Simulation summary

Formula & Space group & Case & Theory & E$_{vac}$ − E$_F$ [eV] \\
\hline
BaInO$_3$ (barium indium oxide) & Pm$\bar{3}$m, #221 & (110) face & r2SCAN & 5.8 \\